Simulation summary

| Crystal | Space group | Functional | Computed smallest direct gap [eV] |
|---|---|---|---|
| K3U4O12 | Im-3m | HSE06 hybrid DFT | 1.53 |
| Ag₃Hg₂In₃Te₈ | #81 | HSE06 hybrid DFT | 0.68 |